DFT results

Compound; Symmetry; System; Theory; Result
PuF₃; P6₃/mmc; +2.4% strain along the [112̄0] axis, no transverse cell relaxation; DFT (r2SCAN); maximum local spin moment 4.993 Bohr magnetons
Ti2PtNi; P21/m; -; DFT (r2SCAN); "ρ_calc 10.02 g/cm³; average nearest-neighbour interatomic distance 2.621 Å; unit cell dimension a 4.811 Å; cell parameter along the b axis 4.406 Å; c 5.497 Å; β (conventional cell) 96.37 degrees"